Simulation summary

According to transition-state theory on ωB97M-V//r²SCAN+rVV10, the reaction O-[C6H15Si]* + HfCl4 → O-HfCl3* + [C6H15Si]Cl at a full inhibitor layer of butyl(dimethylamino)dimethylsilane (bound by SiMe2(nBu)(NMe2) + H* → SiC6H15* + C2H7N; 2.5 per nm²) on a-HfO<sub>2</sub> slab with 6.7 surface OH per nm² (at a gas pressure of 10 Pa, in a 1.19 nm² simulation cell) (remark: not checked against measurements; one patch of a glass that a learned potential made; with estimated vibrations) has a log10 of the forward rate constant from the adsorbed state (s⁻¹) at 250 °C of -6.7.